First-principles data

Calculations on the band of the O-H stretch of OH bonded to Hf (the 3rd highest in wavenumber of 3 such; one mode per cell) at the reacting site before the step Hf-O-H* + Hf(NMe2)4 → Hf-O-Hf(NMe2)3* + HNMe2 (earlier: HfCl4 binds at O-H and loses Cl as HCl, then H2O replaces the grafted group's Cl with OH, releasing HCl (three times)) on hydroxylated (101) face of α-cristobalite SiO$_{2}$ with 4.9 OH nm⁻² present as single silanols (1.6 nm² cell) with DFT (PBEsol) yield a mean length of the stretching bonds of 0.973 Å.